{"compound": "Cu2 Ru4 Ta3", "space_group": "I4/mmm", "method": "r²SCAN", "theoretical density [g/cc]": 13.51, "energy above the convex hull of competing phases [meV/atom]": 61, "cohesive energy per atom [eV/atom]": 6.55, "density of states at the Fermi level [per eV per atom]": 0.63}